ZnAlB4 in P6/mmm / DFT-PBEsol / enthalpy of formation: 0.08 eV atom⁻¹
BeCd3TeS3 in No. 160 / r²SCAN+D4 / mean atomic volume: 24.1 Å^3/atom
Mg2Si2PSbAs2 in No. 5, +1.5% equibiaxial strain in (001) / DFT-r2SCAN / mean atomic volume: 24.7 Å^3/atom
BAl4AsSb4 in No. 160 / DFT-HSE06 / computed band gap E_g: 0.00 eV